Computed values

silicon carbodiimide nitride [No. 41], Sc_C defect; r²SCAN with HSE06 band edges (remark: less sure for a partly filled d or f shell; a charge may not be stable; the host's gap may be too narrow; this method missed its lab check); transition level above valence band (+2/+1): 1.60 eV; transition level below conduction band (+2/+1): 4.17 eV; transition level above valence band (+1/0): 1.67 eV; transition level below conduction band (+1/0): 4.11 eV
clean Ni(111), ordered monolayer of the phosphonic acid C11H25O4P (R-PO(OH)2 → RPO3H* + ½ H2, R = 11-hydroxyundecyl), 3.21 molecules per nm², 1 per cell; rev-vdW-DF2 (remark: this kind of calculation missed its lab check; such changes were mostly too negative); change in work function on coating: -1.11 eV
indium gallium oxide (amorphous, 1 In per 1 Ga), O atom (bonded to 1 In and 3 Ga; 3.21 Å from the defect) at an O vacancy holding one H (charge -1; as H on metal; the missing O was bonded to 3 In and 1 Ga; nearest metals Ga at 1.7 Å, In at 2.0 Å, In at 2.4 Å, In at 2.7 Å and In at 2.9 Å); r²SCAN (remark: such values missed their lab check; a learned potential made the glass; the structure isn't a minimum in HSE06; it may ionize in a larger cell; metals trap two of the electrons, and in HSE06 such forms are almost never as stable as charge +1); quadrupole coupling C_Q of ¹⁷O: -2.76 MHz; field-gradient asymmetry η: 0.60
Ru(0001) with hcp-site O at one-quarter-monolayer coverage in a (2×2) arrangement, band of the C-H stretch of CH3 bonded to N (the 3rd highest in wavenumber of 3 such; one mode per cell) at the reacting site after the step Ti(NMe2)4 → Ti(NMe2)3* + NMe2*, 1.0 nm² cell; r²SCAN+rVV10 (remark: not checked against measurements; the product may have lower forms); infrared intensity (per cell, field normal to the surface): 40 km/mol
indium zinc oxide (amorphous, 1 In per 3 Zn), Zn atom (bonded to 4 O; 3.69 Å from the defect) at an O vacancy holding one H (charge +1; as H on metal; the missing O was bonded to 1 In and 3 Zn; nearest metals Zn at 1.7 Å, Zn at 2.2 Å, In at 2.2 Å, Zn at 2.5 Å and Zn at 3.2 Å); LAK on r²SCAN geometries (remark: such values missed their lab check; a learned potential made the glass); quadrupole coupling C_Q of ⁶⁷Zn: 18.1 MHz
AbbA CbA-stacked PtSSe/GaS heterobilayer with PtSSe on top (S-Pt-Se from the bottom), sites lettered from the bottom, anions in capitals, strained to a common lattice; LDA (remark: not checked against measurements); energy relative to AbbA BaC stacking: -19.54 meV per unit cell; interlayer spacing between the facing atomic planes: 2.642 Å; electrostatic potential step (vacuum above minus below): 364.4 mV; interlayer shear mode of rigid layers: 25.5 cm-1; interlayer breathing mode of rigid layers: 27.7 cm-1
interstitial H in amorphous In-Ga-Mg oxide (In:Ga:Mg = 1:1:1), mean over samples; DD-PBE0 + transition-state theory with r²SCAN prefactors (remark: a learned potential made the glass; the activation energy is too high, to judge by measurements on In-Ga-Zn oxides); log10 of the defect's diffusivity in cm²/s (at 100 °C, Fermi level at the conduction band minimum, with trapping at charge -1): -27.3; log10 of the defect's diffusivity in cm²/s (at 200 °C, Fermi level at the conduction band minimum, with trapping at charge -1): -21.6; log10 of the defect's diffusivity in cm²/s (at 300 °C, Fermi level at the conduction band minimum, with trapping at charge -1): -17.9; log10 of the defect's diffusivity in cm²/s (at 400 °C, Fermi level at the conduction band minimum, with trapping at charge -1): -15.3
the reaction Ti(CH3)Cl3* → Ti(CH3)Cl2* + Cl* on Al-terminated Al3Ti(110) precovered with 7.1 CH3 per nm², 1.4 nm² cell; harmonic transition-state theory on RPBE//rev-vdW-DF2 (remark: the layer has a lower arrangement that the search missed; the surface itself rearranges; the layer rearranges into a higher form than its reference, and a lower one may exist; the search may have missed a lower arrangement of the layer; the layer is metastable; a lower path may have been missed; only an estimate, as no saddle converged; may be too fast, as any rise to the separated fragments isn't counted); log10 of the reaction probability per collision from the gas (300 °C, if the layer doesn't block it): -34.5
gallium zinc oxide (amorphous, 1 Ga per 5 Zn), O atom (neighbours Ga at 1.83 Å (which has 4 O), Zn at 1.92 Å (4 O), Zn at 2.03 Å (4 O), Zn at 2.14 Å (3 O); 2.46 Å from the defect) at an O vacancy (charge 0; the missing O was bonded to 1 Ga and 2 Zn; nearest metals Zn at 1.6 Å, Zn at 1.6 Å, Ga at 2.4 Å, Zn at 2.7 Å and Zn at 2.8 Å); r²SCAN with a full core hole (remark: such values missed their lab check; a learned potential made the glass); shift of the onset of the O K-edge absorption (relative to the same atom without the defect): -0.31 eV; shift of the centroid of the O K-edge absorption (relative to the same atom without the defect): -0.16 eV
(001) surface of SnF4, reaction Sn(OCH3)3* + F* + Si(CH3)3(OCH3)(g) → Sn(OCH3)4* + SiF(CH3)3(g) at a top Sn atom (originally bonded to 6 F), 1.65 nm² cell; ωB97M-V//r²SCAN+rVV10 (remark: not checked against measurements; a state may be metastable); reaction energy of the ligand's uptake: 0.06 eV
clean Mo(110), surface Mo atom (bonded to H and 10 Mo; level with the adsorbate-free surface's top heavy atom) beside reacted Hf(MeCp)2Me(OMe) (rearranged), coverage 0.65 per nm²; r²SCAN on r²SCAN+rVV10 geometries (remark: other products may be lower); Bader charge of Mo (ground state): 0.12 e; Bader charge of Mo (with the core hole, counting its charge): -0.32 e
monoclinic gallium oxide, Ca_Ga–Ti_Ga pair, charge +1, spin 1/2, on the Ga site with 6 O at a mean 2.00 Å and the Ga site with 6 O at a mean 2.00 Å, about C1 symmetry, nucleus: Ga with 6 O at 1.94 to 2.08 Å, 4.39 Å from the atom with the most spin; DD-PBE0 on HSE06 geometries; quadrupole coupling eQVzz/h of ⁶⁹Ga: 12.4 MHz; net spin on the atom (in its Voronoi cell): 0.000 electrons
wz-ZnO with a cation-site Be concentration of 25%, (0001) film at +2% biaxial strain, one quasi-random Zn36Be12O48 cell, lowest unconstrained path found for polarization reversal in 48 formula units; LDA (remark: not checked against measurements); switching barrier: 49.7 meV per formula unit
a-In–Ga–Zn–O with cation ratio In:Ga:Zn = 2:1:1, O vacancy holding one H (charge +1); r²SCAN (remark: not checked against measurements; a learned potential made the glass; with the core hole its sign may differ; some sites include a lasting rearrangement of the glass); scatter (1σ) of the initial-state O 1s binding-energy shift (among 24 sites, each averaged over the O within 4 Å of the defect, relative to the same atoms without it): 0.09 eV
aqueous conversion of [Ru(C2H7NO)2(H2O)2]²⁺ (octahedral, singlet, ligand bound by 2 alcohol OH and 2 amine N, protonated at coordinated alcohol O ×2) to [Ru(C2H7NO)2(H2O)4]²⁺ (octahedral, singlet, ligand bound by 2 amine N, protonated at alcohol O ×2), balanced by liquid water; ligand, in any protonation state: ethanolamine; ωB97M-V/SMD//B3LYP-D4 with no outer waters (remark: not checked against measurements); standard Gibbs energy change at 25 °C: 42.6 kJ/mol
HF2⁻ attack on Si(SiH3)3–Cl (molecular model of silicon after a halogen etch) in water with rupture of the Si–Cl bond, 1 further explicit water, etchant at 1 mol/L, associative path; LC-ωPBE-D3(BJ)/SMD//B3LYP-D4 (remark: this method missed its lab check; with so few waters the separated reactants lie too high, so the etchant seems too reactive); Gibbs energy of the reactant complex relative to the separated reactants (25 °C): 22.3 kJ/mol; Gibbs energy of the first transition state relative to the separated reactants (Si-F forms, 25 °C): 26.0 kJ/mol; Gibbs energy of the intermediate relative to the separated reactants (adduct, 25 °C): 2.0 kJ/mol; Gibbs energy of the product complex relative to the separated reactants (25 °C): -9.0 kJ/mol
Si(100)-2×1 with the dangling bond of every dimer atom saturated by one F, etch step (*Si)2SiF2 + Cl2(g) → (*Si)SiClF2 + *SiCl (Cl2 breaking the Si-Si back bond; once the site has reacted with 1 F2), 1.18 nm² cell; rev-vdW-DF2//r²SCAN+rVV10 (remark: not checked against measurements); adsorption energy before reaction (negative if bound): -0.21 eV; reaction energy (from the separated reactants to the product, at the best site found): -2.57 eV
one Mn atom on a free-standing graphene membrane with a H-terminated nanopore made by removing one six-membered ring, with 6 rim atoms bearing one H each; HSE06+rVV10 on r²SCAN+rVV10 geometries (remark: not checked against measurements; the highest hop lies on one face, not in the crossing); barrier to pass through the sheet from where it lands: 1.69 eV
ferroelectric o-phase (Pca21) ZrO2 (001) layer between two grounded Mo (110) contacts, 8 cation planes thick, bcc Mo strained to fit the film, abrupt single-domain model, polarization counted from cubic fluorite, with 1/2 F added for each outermost cation at its top interface, polarized away from the top interface; PBEsol with a finer k-mesh on r²SCAN+rVV10 geometries (remark: the same calculation in HSE06 missed its lab check); electron barrier (interface that the polarization points away from): 1.21 eV; electron barrier (interface that the polarization points toward): 1.21 eV; hole barrier (interface that the polarization points away from): 2.64 eV; hole barrier (interface that the polarization points toward): 2.65 eV
gaseous GaMe(nPr), name: methyl(propyl)gallium; binary-encounter-Bethe (BEB) theory on G0W0 levels//ωB97X-D3(BJ) (remark: this method missed its lab check); peak total electron-impact ionization cross section: 16.0 Å²
the aqueous conversion of [Cu(NH3)4(H2O)]³⁺ (square pyramidal, singlet) to [Cu(NH3)4(H2O)2]³⁺ (octahedral, triplet), balanced by liquid water; LC-ωPBE-D3(BJ)/SMD//B3LYP-D4 with no outer waters (remark: not checked against measurements); standard Gibbs energy change at 25 °C: 34.2 kJ/mol
monoclinic zirconia [No. 14], Cl_O–H_i pair, charge -1, spin 1/2, on the O site with 3 Zr at a mean 2.09 Å, about C1 symmetry, nucleus: Zr with 6 O at 2.04 to 2.38 Å, 1 H at 2.11 Å and 1 Cl at 2.73 Å, 3.56 Å from the atom with the most spin; DD-PBE0 on HSE06 geometries (remark: hardly checked against measurements for such a metal; much of the isotropic part may be the PAW potential's error; the isotropic part is numerically unsure by about 3 MHz; the orbital term is left out, and may be large; the isotropic part lacks core polarization); isotropic ⁹¹Zr hyperfine coupling a: 4.82 MHz
zinc-blende indium phosphide [No. 216], Si_In–Va_In pair, charge -1, spin 1/2, about C1 symmetry, nucleus: Si with 4 P at 2.24 to 2.33 Å, part of the defect, 4.98 Å from the atom with the most spin; r²SCAN on HSE06 geometries; net spin on the atom (in its Voronoi cell): 0.000 electrons
α-cristobalite SiO2(101) with 4.9 NH2 per nm², etch step (*O)2Si(OH)2 + H2O(g) + H2O(g) → (*O)Si(OH)3 + *OH + H2O(g) (H2O breaking the Si-O back bond, with a second H2O as the proton's relay; once the site has reacted with 1 H2O), 1.63 nm² cell; r²SCAN+rVV10 (remark: not checked against measurements; a better way to the gas may need less; the surface is metastable, as it has a lower form); desorption energy of the gaseous product: 0.77 eV